{"compound": "Cs2NaP", "space_group": "P63/mmc", "method": "LDA", "remark": "doubtful: it relaxed to a cell whose proportions differ from the given one's by over 8%", "ΔE_f [eV atom⁻¹]": -0.33}